Calculated properties

With DFT (r2SCAN), we obtain for Ba2Pd3ZnGe4 [P-4m2] a germanium 4s occupation number per atom of 1.6, a barycentre of the filled part of the Ge 4s band referenced to the Fermi energy of -8.32 eV, a germanium 4p occupation number per atom of 3.2 and a barycentre of the filled part of the Ge 4p band referenced to the Fermi energy of -2.61 eV.
Calculations on tetragonal ScPt5Ga [P4/mmm, tetragonal] with DFT (r2SCAN) yield a gallium 4p occupation number per atom of 2.4 and a barycentre of the filled part of the Ga 4p band referenced to the Fermi energy of -3.73 eV.
Calculations on orthorhombic MgAgAl [Amm2, orthorhombic] with DFT (r2SCAN) yield a silver 4d occupation number per atom of 9.8, a barycentre of the filled part of the Ag 4d band referenced to the Fermi energy of -5.74 eV, an aluminum 3p occupation number per atom of 2.9 and a barycentre of the filled part of the Al 3p band referenced to the Fermi energy of -3.52 eV.
Calculations on trigonal TlAgBaF6 [P312, trigonal] with DFT (r2SCAN) yield a thallium 6s occupation number per atom of 0.6, a centre of gravity of the occupied Tl 6s states with respect to the top of the valence band of -6.48 eV, a thallium 6p occupation number per atom of 0.5, a centre of gravity of the occupied Tl 6p states with respect to the top of the valence band of -4.47 eV, a silver 4d occupation number per atom of 10 and a centre of gravity of the occupied Ag 4d states with respect to the top of the valence band of -0.60 eV.
Calculations on V2Ru3Rh3 [Pmmm] with DFT (r2SCAN) yield a vanadium 3d occupation number per atom of 3.8, a barycentre of the filled part of the V 3d band referenced to the Fermi energy of -2.18 eV, a ruthenium 4d occupation number per atom of 7.2, a barycentre of the filled part of the Ru 4d band referenced to the Fermi energy of -2.84 eV, a rhodium 4d occupation number per atom of 8.2 and a barycentre of the filled part of the Rh 4d band referenced to the Fermi energy of -3.20 eV.
With r2SCAN+U, we obtain for CeGdCl3 [C2/m] a cerium 5d occupation number per atom of 1.8, a centre of gravity of the occupied Ce 5d states with respect to the top of the valence band of -2.23 eV, a cerium 4f occupation number per atom of 1.2, a centre of gravity of the occupied Ce 4f states with respect to the top of the valence band of -1.29 eV, a gadolinium 5d occupation number per atom of 1.6 and a centre of gravity of the occupied Gd 5d states with respect to the top of the valence band of -2.88 eV.
With DFT (r2SCAN), we obtain for YbTi2Al20 [Fd-3m] an aluminum 3p occupation number per atom of 2.1 and a barycentre of the filled part of the Al 3p band referenced to the Fermi energy of -4.07 eV.
Calculations on La2C2O [C2/c] with DFT (r2SCAN) yield a lanthanum 5d occupation number per atom of 1.6, a barycentre of the filled part of the La 5d band referenced to the Fermi energy of -3.11 eV, a lanthanum 4f occupation number per atom of 0.2, a barycentre of the filled part of the La 4f band referenced to the Fermi energy of -2.81 eV, a carbon 2p occupation number per atom of 2.8 and a barycentre of the filled part of the C 2p band referenced to the Fermi energy of -3.90 eV.
Calculations on monoclinic Rb2CaCeO4 [P2/m, monoclinic] with DFT (r2SCAN) yield an oxygen 2p occupation number per atom of 5.0 and a centre of gravity of the occupied O 2p states with respect to the top of the valence band of -1.20 eV.
With DFT (r2SCAN), we obtain for rhombohedral Li3Y3PaS8 [R-3m, rhombohedral] an yttrium 4d occupation number per atom of 1.7, a protactinium 6d occupation number per atom of 2.5, a protactinium 5f occupation number per atom of 1.8, a centre of gravity of the occupied Pa 5f states with respect to the top of the valence band of -1.43 eV, a sulfur 3p occupation number per atom of 4.8 and a centre of gravity of the occupied S 3p states with respect to the top of the valence band of -3.80 eV.
With DFT (r2SCAN), we obtain for cubic Ni5PtSe8 [F-43m, cubic] a nickel 3d occupation number per atom of 8.7, a barycentre of the filled part of the Ni 3d band referenced to the Fermi energy of -2.58 eV, a platinum 5d occupation number per atom of 8.8, a barycentre of the filled part of the Pt 5d band referenced to the Fermi energy of -3.56 eV, a selenium 4p occupation number per atom of 4.4 and a barycentre of the filled part of the Se 4p band referenced to the Fermi energy of -4.24 eV.
With r2SCAN+U, we obtain for monoclinic Ba2LaMoO6 [C2/m, monoclinic] a barium 5p occupation number per atom of 5.9, a centre of gravity of the occupied Ba 5p states with respect to the top of the valence band of -12.36 eV, a lanthanum 5d occupation number per atom of 1.2, a centre of gravity of the occupied La 5d states with respect to the top of the valence band of -3.65 eV, a lanthanum 4f occupation number per atom of 0.3 and a centre of gravity of the occupied La 4f states with respect to the top of the valence band of -2.73 eV.
Calculations on rhombohedral SrBi2HfO6 [R3, rhombohedral] with DFT (r2SCAN) yield an oxygen 2p occupation number per atom of 5.0 and a centre of gravity of the occupied O 2p states with respect to the top of the valence band of -2.30 eV.
Calculations on Y6Mg5Sn [Cmmm] with DFT (r2SCAN) yield an yttrium 4d occupation number per atom of 2.4, a barycentre of the filled part of the Y 4d band referenced to the Fermi energy of -1.21 eV, a tin 5s occupation number per atom of 1.4, a barycentre of the filled part of the Sn 5s band referenced to the Fermi energy of -7.65 eV, a tin 5p occupation number per atom of 3.4 and a barycentre of the filled part of the Sn 5p band referenced to the Fermi energy of -2.31 eV.
With DFT (r2SCAN), we obtain for SrFeIrAs2 [I-4m2] an arsenic 4p occupation number per atom of 4.0 and a barycentre of the filled part of the As 4p band referenced to the Fermi energy of -4.29 eV.
Calculations on orthorhombic Cd2PaPuO8 [Cmmm, orthorhombic] with DFT (r2SCAN) yield a cadmium 4d occupation number per atom of 9.9, a centre of gravity of the occupied Cd 4d states with respect to the top of the valence band of -6.40 eV, a protactinium 6d occupation number per atom of 1.5, a centre of gravity of the occupied Pa 6d states with respect to the top of the valence band of -2.99 eV, a protactinium 5f occupation number per atom of 1.6 and a centre of gravity of the occupied Pa 5f states with respect to the top of the valence band of -1.56 eV.
Calculations on AgMnCl3 [R-3] with r2SCAN+U yield a silver 4d occupation number per atom of 9.9, a centre of gravity of the occupied Ag 4d states with respect to the top of the valence band of -1.61 eV, a manganese 3d occupation number per atom of 5.2, a centre of gravity of the occupied Mn 3d states with respect to the top of the valence band of -3.06 eV, a chlorine 3p occupation number per atom of 5.6 and a centre of gravity of the occupied Cl 3p states with respect to the top of the valence band of -2.80 eV.
Calculations on rhombohedral Mg2CuZn3 [R-3m, rhombohedral] with DFT (r2SCAN) yield a copper 3d occupation number per atom of 9.8, a barycentre of the filled part of the Cu 3d band referenced to the Fermi energy of -3.53 eV, a zinc 3d occupation number per atom of 10 and a barycentre of the filled part of the Zn 3d band referenced to the Fermi energy of -7.88 eV.
Calculations on ScRhGa [Pnma] with DFT (r2SCAN) yield a gallium 4p occupation number per atom of 2.4 and a barycentre of the filled part of the Ga 4p band referenced to the Fermi energy of -2.76 eV.
With DFT (r2SCAN), we obtain for Nb4NiSi [I422] a niobium 4d occupation number per atom of 4.3, a barycentre of the filled part of the Nb 4d band referenced to the Fermi energy of -2.02 eV, a nickel 3d occupation number per atom of 8.7, a barycentre of the filled part of the Ni 3d band referenced to the Fermi energy of -2.55 eV, a silicon 3p occupation number per atom of 2.9 and a barycentre of the filled part of the Si 3p band referenced to the Fermi energy of -3.56 eV.
Calculations on orthorhombic Sr2Cr2F10·H2O [Cmce, orthorhombic] with r2SCAN+U yield a chromium 3d occupation number per atom of 3.9, a centre of gravity of the occupied Cr 3d states with respect to the top of the valence band of -1.99 eV, an oxygen 2p occupation number per atom of 5.0, a centre of gravity of the occupied O 2p states with respect to the top of the valence band of -4.49 eV, a hydrogen 1s occupation number per atom of 0.3 and a centre of gravity of the occupied H 1s states with respect to the top of the valence band of -7.44 eV.
With DFT (r2SCAN), we obtain for monoclinic Ba2Ru3O8 [C2/m, monoclinic] a barium 5p occupation number per atom of 5.9, a centre of gravity of the occupied Ba 5p states with respect to the top of the valence band of -12.20 eV, a ruthenium 4d occupation number per atom of 5.9, a centre of gravity of the occupied Ru 4d states with respect to the top of the valence band of -3.43 eV, an oxygen 2p occupation number per atom of 4.9 and a centre of gravity of the occupied O 2p states with respect to the top of the valence band of -4.22 eV.
With DFT (r2SCAN), we obtain for monoclinic Rh4SnAs3 [Pm, monoclinic] a rhodium 4d occupation number per atom of 8.3, a barycentre of the filled part of the Rh 4d band referenced to the Fermi energy of -3.05 eV, a tin 5s occupation number per atom of 1.4, a barycentre of the filled part of the Sn 5s band referenced to the Fermi energy of -8.22 eV, a tin 5p occupation number per atom of 2.5 and a barycentre of the filled part of the Sn 5p band referenced to the Fermi energy of -3.92 eV.
Calculations on monoclinic Tl2BiP2S7 [C2/c, monoclinic] with r2SCAN+rVV10 yield a thallium 6s occupation number per atom of 2.0, a centre of gravity of the occupied Tl 6s states with respect to the top of the valence band of -3.73 eV, a thallium 6p occupation number per atom of 0.9, a bismuth 6s occupation number per atom of 2.0, a centre of gravity of the occupied Bi 6s states with respect to the top of the valence band of -9.77 eV and a bismuth 6p occupation number per atom of 2.1.
Calculations on orthorhombic PtCu5Ga2 [Pbam, orthorhombic] with DFT (r2SCAN) yield a platinum 5d occupation number per atom of 9.1, a barycentre of the filled part of the Pt 5d band referenced to the Fermi energy of -3.95 eV, a copper 3d occupation number per atom of 9.7, a barycentre of the filled part of the Cu 3d band referenced to the Fermi energy of -3.34 eV, a gallium 4s occupation number per atom of 1.3 and a barycentre of the filled part of the Ga 4s band referenced to the Fermi energy of -7.32 eV.
Calculations on monoclinic Ba3Ga4Ge2 [C2/m, monoclinic] with DFT (r2SCAN) yield a barium 5p occupation number per atom of 6.0, a barycentre of the filled part of the Ba 5p band referenced to the Fermi energy of -13.81 eV, a gallium 4s occupation number per atom of 1.2, a barycentre of the filled part of the Ga 4s band referenced to the Fermi energy of -6.70 eV, a gallium 4p occupation number per atom of 2.6 and a barycentre of the filled part of the Ga 4p band referenced to the Fermi energy of -2.63 eV.
Calculations on orthorhombic MnFeAlB2 [Amm2, orthorhombic] with DFT (r2SCAN) yield a boron 2p occupation number per atom of 2.7 and a barycentre of the filled part of the B 2p band referenced to the Fermi energy of -5.83 eV.
Calculations on orthorhombic Au4InSnBi2 [Imma, orthorhombic] with DFT (r2SCAN) yield a bismuth 6p occupation number per atom of 3.2 and a barycentre of the filled part of the Bi 6p band referenced to the Fermi energy of -3.21 eV.
Calculations on Ce2Pt2Cd [P4/mbm] with DFT (r2SCAN) yield a cerium 5d occupation number per atom of 2.3, a barycentre of the filled part of the Ce 5d band referenced to the Fermi energy of -2.74 eV, a cerium 4f occupation number per atom of 1.2, a barycentre of the filled part of the Ce 4f band referenced to the Fermi energy of -0.50 eV, a platinum 5d occupation number per atom of 8.9 and a barycentre of the filled part of the Pt 5d band referenced to the Fermi energy of -3.47 eV.
Calculations on rhombohedral V4GeC2 [R-3m, rhombohedral] with DFT (r2SCAN) yield a vanadium 3d occupation number per atom of 3.9, a barycentre of the filled part of the V 3d band referenced to the Fermi energy of -2.48 eV, a germanium 4s occupation number per atom of 1.5, a barycentre of the filled part of the Ge 4s band referenced to the Fermi energy of -9.00 eV, a germanium 4p occupation number per atom of 2.8 and a barycentre of the filled part of the Ge 4p band referenced to the Fermi energy of -3.97 eV.
With DFT (r2SCAN), we obtain for orthorhombic YNi6Sn6 [Immm, orthorhombic] an yttrium 4d occupation number per atom of 2.5, a barycentre of the filled part of the Y 4d band referenced to the Fermi energy of -3.03 eV, a nickel 3d occupation number per atom of 8.9, a barycentre of the filled part of the Ni 3d band referenced to the Fermi energy of -1.85 eV, a tin 5s occupation number per atom of 1.4 and a barycentre of the filled part of the Sn 5s band referenced to the Fermi energy of -7.97 eV.
With DFT (r2SCAN), we obtain for orthorhombic Ta5Ru6Zn [Cmmm, orthorhombic] a tantalum 5d occupation number per atom of 3.8, a barycentre of the filled part of the Ta 5d band referenced to the Fermi energy of -3.72 eV, a ruthenium 4d occupation number per atom of 7.4, a barycentre of the filled part of the Ru 4d band referenced to the Fermi energy of -3.54 eV, a zinc 3d occupation number per atom of 10 and a barycentre of the filled part of the Zn 3d band referenced to the Fermi energy of -7.60 eV.